We ran PBE0-D3(BJ)/SMD//B3LYP-D4 on the aqueous cleavage of the B-O bond of B(OH)2-OSi(OH)3 (a cluster model of borosilicate glass) by water (3 further explicit waters, in pure water, associative path) (remark: this method missed its lab check; the change with temperature is unreliable) and found that its log10 of the Eyring rate per bond in s⁻¹ (80 °C, in pure water) is 4.4 and its log10 of the Eyring rate per bond in s⁻¹ (160 °C, in pure water) is 4.2.